{"formula": "cubic PrN (100)/cubic GeTe (100)", "xc": "r²SCAN+rVV10 with HSE06 band edges", "remark": "4f levels left out", "ΔEv (PrN relative to GeTe) [eV]": -0.956, "ΔEc (PrN relative to GeTe) [eV]": -0.820}